wurtzite OZn, Ni_Zn, charge +1, spin 3/2, about C3v symmetry, nucleus: Ni with 4 O at 1.86 to 1.87 Å, part of the defect and with the most spin; PBEsol on HSE06 geometries (remark: transition-metal guests' couplings missed their lab check; the orbital term is left out, and may be large); dipolar hyperfine parameter T for ⁶¹Ni (A∥ = A_iso + 2T): 1.17 MHz
a-SiO₂ with 4.1 surface OH sites per nm², band of the symmetric C-H stretch of CH3 bonded to Si (2 modes per cell) at the reacting site after the step O-H* + SiMe3Cl → O-SiMe2Cl* + CH4, cell area 1.5 nm²; GGA-PBEsol (remark: one small patch, and a learned potential made the glass; the product may have lower forms); mean internuclear distance r of the bonds taking part in the stretch: 1.103 Å
MgAl2O4 spinel (space group Fd-3m), B on O's site; DD-RSH-CAM (remark: this charge state isn't settled); nearest-neighbour B–Al distance, charge state -3: 1.99 Å; B displacement from the ideal lattice site, charge state -3: 0.24 Å
La-substituted polar orthorhombic HfO₂ with La on 6.25% of cation sites and 1.56% of the O sites vacant to compensate it, film orientation (001), -2% biaxial strain, Hf₃₀La₂O₆₃ simulation cell, one quasi-random structure; r²SCAN (remark: not checked against measurements); lattice constant a: 5.175 Å; unit-cell dimension along the b axis: 4.956 Å; cell parameter c: 5.174 Å
reaction Mo(CH3)Cp2Cl* + H* → MoCp2Cl* + CH4* on Mo(110); RPBE//rev-vdW-DF2 (remark: the barrier may be far too high, as the path may not begin at the reactant's lowest pose); activation barrier with respect to the separately adsorbed reactants: 2.24 eV
Si-site S at the symmetric tilt grain boundary with (114) boundary plane and [11̄0] tilt axis in C11b WSi₂, 1 solute atom per 0.82 nm²; GGA-PBEsol (remark: not checked against measurements); solute-induced change in the work of separation per solute atom in the Rice-Wang model, lowest-energy site on either fracture surface (negative = embrittling): -1.72 eV
reaction Ru(C6H6)(chd)* → Ru(cyclo[CCHCHCHCHCH])(chd)* + H* on Ru(0001) precovered with 3.8 CO per nm², 1.59 nm² cell, chd: 1,3-cyclohexadiene; harmonic transition-state theory on RPBE//rev-vdW-DF2; base-10 logarithm of the per-site reverse rate constant in s⁻¹ at 300 °C and unit coverages: -2.0
an O vacancy with added 2 H near the interface of amorphous SiO2 on amorphous InGaZnO4 (model 2), 0.5 Å into the amorphous SiO2 from interface 2; r²SCAN (remark: one site in one model; the passivant doesn't stay bonded at the defect; includes a wider rearrangement of the stack; the same calculation in HSE06 missed its lab check); (+4/+2) charge transition level above the VBM of amorphous InGaZnO₄: 0.76 eV
Mg-substituted polar orthorhombic Hf₀.₅Zr₀.₅O₂ with Mg on 3.12% of cation sites and 1.56% of the O sites vacant to compensate it, zero stress, one Zr₁₆Hf₁₅MgO₆₃ SQS supercell, coherent switching, oxygen moving across the cation planes, Pbcm pathway; HSE06 on r²SCAN+rVV10 geometries; computed bandgap (at the transition state): 5.02 eV
SnF₂ + Br channel of gas-phase SnF₂Br dissociation; ωB97M-V//ωB97X-D3(BJ) (remark: not checked against measurements); bond cleavage energy at 0 K: 1.00 eV
Rh(PF₃)₂(ads) → Rh(PF₃)(ads) + PF₃(ads) on Rh(211); rev-vdW-DF2 (remark: this method missed its lab check; the saddle is mainly another motion than the bond's breaking); forward activation barrier from the adsorbed reactant: 0.09 eV
Al(N(CH₃)₂)Br₂ surface species on γ-TiAl(110) cut so that Al forms the outermost layer; rev-vdW-DF2 (remark: this method missed its lab check); chemisorption or physisorption energy (negative if bound): -2.52 eV; formation energy E_f with respect to solid aluminum and gaseous HBr, CH₄, NH₃ and H₂: -3.04 eV
amorphous ternary oxide containing gallium and zinc in a mole ratio of 2 to 1, Ga atom (neighbours O at 1.87, 1.87 and 1.87 Å; nearest metal Ga at 2.75 Å; 4.92 Å from the defect) with the most spin in its sphere at an O vacancy (charge +1; the missing O was bonded to 3 Ga; nearest metals Ga at 1.5 Å, Ga at 2.2 Å, Ga at 2.6 Å, Zn at 3.3 Å and Ga at 3.3 Å); r²SCAN (remark: not checked against measurements; a learned potential made the glass; this method's Ga and In couplings were 30 to 70% too small in two measured radicals; the isotropic part lacks core polarization; this form is never the stable one in HSE06); Fermi contact term of the ⁶⁹Ga nucleus: 1545 MHz; principal ⁶⁹Ga hyperfine coupling constant of smallest magnitude: 1482 MHz; ⁶⁹Ga hyperfine coupling Ayy (intermediate-magnitude principal value): 1483 MHz; largest-magnitude principal component of the gallium-69 hyperfine interaction: 1670 MHz
gas-phase DEA reaction C₂H₄ + e⁻ → C₂H₃⁻ + H, parent molecule: ethylene; B2GP-PLYP-D3(BJ)//ωB97X-D3(BJ) (remark: not checked against measurements); thermochemical threshold at 0 K: 4.04 eV
ZrH₂ + O channel of gas-phase Zr(O)H₂ dissociation; r²SCAN-D4//ωB97X-D3(BJ) (remark: not checked against measurements); bond cleavage energy at 0 K: 7.85 eV
Al₅Mo (space group R3̄c), DFT-r2SCAN optimised crystal structure; HSE06 + Boltzmann transport with a constant relaxation time (remark: the same calculation in r2SCAN missed its lab check on Hall coefficients for a constant mean free path); normal Hall coefficient at 295 K (low field along a, negative for n-type conduction): -2.45 ×10⁻¹⁰ m³/C; low-field ordinary RH (295 K, H ∥ c): -2.71 ×10⁻¹⁰ m³/C; direction-averaged initial slope dρ_H/dB of the ordinary Hall resistivity at 295 K (negative if electron-like): -2.54 ×10⁻¹⁰ m³/C
Si–N bond cleavage by aqueous OH⁻ in the silicon nitride cluster model Si(OH)₃-NHSi(OH)₃, 3 additional explicit H₂O, etchant at 1 mol L⁻¹, associative reaction path; ωB97M-V/C-PCM//B3LYP-D4 (remark: this method missed its lab check; ωB97M-V's Si-N barriers are far below those from measured etch rates); largest free energy barrier at 25 °C measured from the reactants or any preceding minimum: 48.4 kJ/mol; base-10 logarithm of the per-bond Eyring rate in s⁻¹ at 25 °C and an etchant concentration of 1 mol L⁻¹: 4.3
gas-phase oxidative addition of HCl to CuCl to form CuHCl₂; ωB97M-V//ωB97X-D3(BJ) (remark: this method missed its lab check on transition metals' reaction enthalpies; a species has a lower, rearranged form; a species is a high-lying triplet, not what would really form); ΔrH(298 K): 197.9 kJ/mol; reaction Gibbs free energy (T = 100 °C, p = 1 bar): 235.0 kJ/mol; reaction Gibbs free energy (T = 200 °C, p = 1 bar): 245.5 kJ/mol; reaction Gibbs free energy (T = 300 °C, p = 1 bar): 255.8 kJ/mol; reaction Gibbs free energy (T = 400 °C, p = 1 bar): 266.1 kJ/mol
gas-phase reaction GaH2(iBu) → GaH + isobutane; ωB97M(2)//PBE0-D3(BJ) (remark: not checked against measurements); enthalpy of activation, ΔH‡, at T = 298 K for one step: 270.7 kJ/mol
Pt2Al3 (space group P-3m1), interstitial Pt; r²SCAN; defect relaxation volume (180-site supercell): 5.7 Å³; shortest defect–Al distance: 2.66 Å; net atomic charge of the Pt defect atom from Bader analysis: -1.65 e
wurtzite AlN with Mg on 25% of the cation sites and Ta on 12.5% of the cation sites, (0001) film at +1% biaxial strain, one quasi-random Al30Mg12Ta6N48 cell, uniform polarization reversal through the layered hexagonal structure; LDA (remark: the same calculation in r2SCAN+rVV10 missed its lab check; real films switch at far lower fields); forward-switching intrinsic Ec, from the steepest gradient of the energy–polarization path: 13.4 MV/cm; intrinsic coercive field from the maximum slope of the switching path, backward: 12.3 MV/cm
gaseous FeCp, name: (cyclopentadienyl)iron; ωB97X-D3(BJ) (remark: a ground state's spin is unsure); zero-point energy: 2.271 eV
amorphous MoO₃ with 4.1 × 10¹⁴ OH/cm² (model of Mo native oxide), reaction O-H* + HfI4 → O-HfI3* + HI, 1.46 nm² supercell; optB88-vdW//r²SCAN+rVV10 (remark: r2SCAN+rVV10 missed its lab check on barriers; includes a rearrangement of the surface; one patch of a glass that a learned potential made); activation energy from the adsorbed state: 0.71 eV
hydroxylated rutile SnO2(110), with 4.7 terminal OH and 4.7 bridging OH per nm², band of the torsion of OH bonded to Sn (3 modes per cell), cell area 1.3 nm²; r²SCAN+rVV10 (remark: such values missed their lab check in r2SCAN+rVV10); minimum harmonic wavenumber among the band's modes: 561 cm-1; harmonic frequency ω of the band's highest-frequency mode: 575 cm-1
zinc-blende GeSi (space group F-43m), Mn on Ge's site, ordered model, neutral, 3 unpaired electrons; r²SCAN (remark: rough, as its electronic state depends on the k-points); minimum manganese–silicon separation r_min: 2.39 Å; bond-stretching force constant k between Mn and its nearest Si neighbor: 7.6 eV/Å²; d(Mn–Si) for the 2nd–4th nearest Si atoms: 2.42 Å; k_stretch(Mn–Si) for the 2nd–4th closest Si atoms to Mn: 5.9 eV/Å²
ionizing collision of an electron with a free GeFBr molecule producing GeF + Br⁺ + 2e; B2GP-PLYP-D3(BJ)//ωB97X-D3(BJ) (remark: not checked against measurements); thermochemical threshold at 0 K: 15.27 eV
Cu₂O(100) model of the Cu native oxide, with 5.6 bridging OH sites per nm², reaction [C4H9O3P]H* + HfCl4 → [C4H9O3P]HfCl3* + HCl at a full inhibitor layer of butylphosphonic acid (bound by BuPO3H2 + OH* → PC4H10O3* + H2O; 5.6 per nm²), A = 1.43 nm², P = 10 Pa; transition-state theory on optB88-vdW//r²SCAN+rVV10 (remark: not checked against measurements; from a constrained structure, not a true saddle; with estimated vibrations); activation energy for reaction out of the adsorbed state from the Arrhenius equation at 250 °C: 4.37 eV; log k (base 10, k in s⁻¹) for the surface reaction from the adsorbed state at 250 °C: -29.6; log10 of the reactive sticking probability at 250 °C: -43.1
CH-for-Se substitution in a free-standing octahedral (1T) PtSe₂ monolayer; HSE (remark: a charge is only barely stable); thermodynamically stable charge state with the Fermi level at mid-gap: -1 e; most positive stable charge state: 1 e; lowest accessible stable charge state q: -1 e
free-standing monolayer 2H-MoTe2; r²SCAN+rVV10 with spin–orbit coupling; computed band gap energy: 1.04 eV
gas-phase reaction CH2CHC(O)CHCHCCH → CHCCHCHCO + CH2CH; r²SCAN+rVV10//PBE0-D3(BJ) (remark: not checked against measurements); ΔrH(298 K): 328.8 kJ/mol
bare TiN (100) substrate, surface Ti atom (bonded to 5 N, and to C of the adsorbate; level with the adsorbate-free surface's top heavy atom) beside intact adsorbed acetylacetone (enol), surface coverage 0.86 nm⁻²; r²SCAN+rVV10; Ti-N bond length (min): 2.12 Å; largest bond length d(Ti–N): 2.16 Å; surface–adsorbate Ti–C bond length: 2.27 Å
CaInPd (space group Pnma), r2SCAN cell and atomic positions, with c > a > b; HSE; mean Fermi velocity vF: 7.47 ×10⁵ m/s